| Formula | Space group | Case | Functional | Result |
|---|---|---|---|---|
| MgAg₂Cu intermetallic | I4/mmm, No. 139 | +1.2% biaxial strain parallel to (110) | r²SCAN | lowest optical phonon at the zone centre (negative if imaginary) 85.77 cm⁻¹ |
| barium lanthanum niobium oxide (Ba₂LaNbO₆) | C2/m, No. 12 | - | GGA-PBEsol | lowest optical phonon at the zone centre (negative if imaginary) 64.30 cm⁻¹; mean electronic relative permittivity 4.938; long-wavelength refractive index (mean over directions) 2.222 |